Q: What does B3LYP-D4/C-PCM with no outer waters give for [Fe(NH3)2(OH)(H2O)3]2+ in water (octahedral structure, 2S + 1 = 6)?
A: The d(Fe–NH3) is 2.129 Å, the Fe–O(hydroxo) bond length is 1.837 Å, the shortest Fe–O(aqua) bond length is 2.142 Å and the longest Fe–O(aqua) distance is 2.180 Å.